Computed values

We ran ωB97M-V//r2SCAN+rVV10 on atomic H adsorbed on hydroxylated monoclinic HfO2(001), with 7.6 bridging OH per nm² (0.95 adsorbates per nm²) (remark: not checked against measurements) and found that its adsorption energy, negative when adsorption is favourable is -0.27 eV and its adsorption energy referenced to half a gas-phase H2 molecule is 2.08 eV.
We ran HSE06-D3//r2SCAN+rVV10 on benzene adsorbed on bare Cu2O(111) (coverage 0.81 per nm², intact) and found that its adsorption energy, negative when adsorption is favourable is -1.26 eV.
We ran ωB97M-V//r2SCAN+rVV10 on TiCl4 adsorbed on bare GaSb(110) (coverage 0.63 per nm², intact) (remark: the same calculation in r2SCAN+rVV10 missed its lab check) and found that its adsorption energy, negative when adsorption is favourable is -0.83 eV.
We ran r2SCAN+rVV10 on CoCp2 adsorbed on amorphous InGaZnO4 with 6.9 OH per nm² (coverage 0.86 per nm², intact) (remark: not checked against measurements; the gap nearly closes, so it's sensitive to the cell and method; one small patch, and a learned potential made the glass; the surface is metastable, as it has a lower form) and found that its adsorption energy, negative when adsorption is favourable is -1.04 eV.
We ran r2SCAN+rVV10 on C2H6 adsorbate on the (010) face of fluorinated β-Ga2O3, 2.9 terminal F/nm² and 8.7 bridging F/nm² (intact molecule, surface coverage 0.73 nm^-2) (remark: not checked against measurements; the surface is metastable, as it has a lower form) and found that its adsorption energy, negative when adsorption is favourable is -0.42 eV.
When MeSH adsorbed on Si(100)-(2×1), with one Cl on each dimer atom (coverage 0.85 per nm², intact) is calculated with HSE06-D3//r2SCAN+rVV10 (remark: not checked against measurements), the adsorption energy, negative when adsorption is favourable is -0.25 eV.
When Ga(iPr)3 adsorbed on hydroxylated α-Al2O3(0001), with 15.3 bridging OH per nm² (intact molecule, surface coverage 0.73 nm^-2) is calculated with HSE06-D3//r2SCAN+rVV10 (remark: not checked against measurements), the adsorption energy, negative when adsorption is favourable is -1.19 eV.
When CH2F2 on O-precovered Ru(0001) (quarter monolayer, hcp hollows, 2×2 periodicity) (intact molecule, surface coverage 0.99 nm^-2) is calculated with rev-vdW-DF2 (remark: not checked against measurements), the adsorption energy, negative when adsorption is favourable is -0.35 eV.